First-principles data

1. Y₃RuPt₂InSn₂ [Amm2]: r²SCAN mean interband ε2 from 800 to 2500 nm 20
2. Ca₃Rh₂Bi₄ [C2/m]: r²SCAN+rVV10 mean interband ε2 from 800 to 2500 nm 32
3. LaTaSe3 [C2/m]: r²SCAN mean interband ε2 from 800 to 2500 nm 3.1
4. ErAuSn [P63mc]: r²SCAN mean interband ε2 from 800 to 2500 nm 11
5. Sc₂Rh₅InGe₂ [P4/mbm]: r²SCAN mean interband ε2 from 800 to 2500 nm 35
6. YSc2Ga4 [I4/mmm]: r²SCAN mean interband ε2 from 800 to 2500 nm 22
7. ErCuGe [P6₃mc]: r²SCAN mean interband ε2 from 800 to 2500 nm 11
8. Zr₃PdAl₃Ge₂ [P6̄2m]: r²SCAN mean interband ε2 from 800 to 2500 nm 32
9. CoNi [Pmma]: r²SCAN mean interband ε2 from 800 to 2500 nm 35
10. ScNi₂Ga₃ [P6/mmm]: r²SCAN mean interband ε2 from 800 to 2500 nm 26
11. SrNiAl₄Si₂ [P4/mmm]: r²SCAN mean interband ε2 from 800 to 2500 nm 20
12. MoAl₆ [Cmcm]: r²SCAN mean interband ε2 from 800 to 2500 nm 27